crystal & case & method & remark & result \\
\hline
SiO$_2$(101) (α-cristobalite, 4.9 single silanols/nm²) & band of the O-C stretch of CH3 bonded to O (mixed with the skeletal bend at Si bonded to C and three O; 2 modes per cell) at the reacting site after the step O-H* + Si(nPr)(OMe)3 → O-Si(nPr)(OMe)2* + MeOH, A$_{cell}$ = 1.6 nm² & PBEsol & the product may have lower forms & mean bond length ⟨r⟩ of the stretching bonds 1.431 Å \\
(001)-oriented silicon (2×1 surface, bare apart from the active site) & band of the Ge-H stretch of GeH bonded to Ge and two Si (one mode per cell) at the reacting site before the step Cl* + H* → HCl(g) (at the two atoms of one dimer (Ge-Cl and Ge-H)), A$_{cell}$ = 2.4 nm² & PBEsol & - & mean bond length ⟨r⟩ of the stretching bonds 1.543 Å \\
β-phase Si$_3$N$_4$ (0001) surface with areal densities of 6.0 NH$_2$/nm² and 6.0 NH/nm² & band of the symmetric N-H stretch of weakly hydrogen-bonded NH2 bonded to Si (7 modes per cell) at the reacting site before the step N-H* + MoF6 → N-MoF5* + HF, A$_{cell}$ = 1.5 nm² & r²SCAN+rVV10 & - & mean bond length ⟨r⟩ of the stretching bonds 1.011 Å; Cartesian force constant of the bonded pair projected onto the bond axis 41.8 eV/Å²; d(H···N) 2.24 Å \\